DFT results

We ran HSE06 hybrid DFT on La on Zr's site next to W on Hf's site in HfZrO4 [Pc] (polar orthorhombic phase, Hf and Zr in alternate (001) planes, charge -3, spin 1, about C1 symmetry, nucleus: W with 6 O at 2.07 to 2.29 Å and 1 Zr at 2.85 Å, part of the defect and with the most spin) (remark: transition-metal guests' couplings missed their lab check; much of the isotropic part may be the PAW potential's error; the PAW potential made test molecules' isotropic parts too large; the orbital term is left out, and may be large; the isotropic part lacks core polarization; in a test radical the isotropic part was over 25% off the all-electron value) and found that its isotropic component of the ¹⁸³W hyperfine interaction is -147 MHz.
We ran PBEsol on HSE06 geometries on tungsten incorporated on the zirconium sublattice (W_{Zr}) in monoclinic ZrO2 [P2_1/c, no. 14] (charge +1, spin 1/2, about C1 symmetry, nucleus: W with 7 O at 1.91 to 2.24 Å, part of the defect and with the most spin) (remark: transition-metal guests' couplings missed their lab check; much of the isotropic part may be the PAW potential's error; the PAW potential made test molecules' isotropic parts too large; the orbital term is left out, and may be large; the isotropic part lacks core polarization) and found that its isotropic component of the ¹⁸³W hyperfine interaction is -103 MHz.
We ran HSE06 hybrid DFT on tungsten incorporated on the indium sublattice (W_{In}) in monoclinic InGaZnO4 [P2/m, no. 10] (Ga and Zn ordered in rows, charge +1, spin 1, on the In site with 6 O at a mean 2.19 Å, about C2h symmetry, nucleus: W with 6 O at 2.02 to 2.13 Å, part of the defect and with the most spin) (remark: transition-metal guests' couplings missed their lab check; sensitive to the k-mesh; much of the isotropic part may be the PAW potential's error; the PAW potential made test molecules' isotropic parts too large; rough, as it's sensitive to the k-mesh; the orbital term is left out, and may be large; the isotropic part lacks core polarization; in a test radical the isotropic part was over 25% off the all-electron value) and found that its isotropic component of the ¹⁸³W hyperfine interaction is -110 MHz.